{"formula": "monoclinic Ti₄Si₃Ge", "sg": "P2/m, #10", "case": "+2.4% biaxial strain in (001), no Poisson relaxation", "xc": "optB88-vdW", "electronic density of states near the Fermi level (within about 0.2 eV) [states/eV per atom]": 0.545}
{"formula": "orthorhombic Cu₄In₃Sn", "sg": "Pmm2, #25", "case": "uniaxial strain ∥ [001]: -2.4%", "xc": "DFT-r2SCAN", "remark": "doubtful", "strain energy per atom [meV/atom]": 3.249}
{"formula": "monoclinic InVAs₂I₂", "sg": "Cm, #8", "xc": "SCAN", "magnetic moment [Bohr magnetons per atom]": 0.2}
{"formula": "monoclinic VNb₂CN₂", "sg": "C2/m, #12", "case": "at 8 GPa", "xc": "DFT-PBE", "electronic density of states near the Fermi level (within about 0.4 eV) [states/eV per atom]": 0.503}
{"formula": "ZrSnSe4", "case": "sheet, +1.5% biaxial strain in its plane", "xc": "PBE+rVV10L", "vacuum work function [eV]": 6.0}
{"formula": "Pb2SbBr", "sg": "P4/mmm", "xc": "DFT-PBE", "mass density [g/cm³]": 7.561, "average distance from each atom to its closest neighbor [Å]": 3.179, "a-axis length [Å]": 4.613, "lattice parameter c [Å]": 6.359, "average Br-site bond length (6 nearest neighbors) [Å]": 3.234}
{"formula": "monoclinic VNbS₄", "sg": "P2/m, #10", "xc": "DFT-PBEsol", "electronic density of states near the Fermi level (within about 0.2 eV) [states/eV per atom]": 0.663, "electron spin polarization in an energy window around EF [%]": 13.24, "largest on-site spin moment [Bohr magnetons]": 0.713, "energy difference ΔE with respect to the Cmmm phase [meV/atom]": -17.08}
{"formula": "rhombohedral PbHgS₂", "sg": "R3m, #160", "xc": "DFT-PBE", "volume [Å^3/atom]": 31}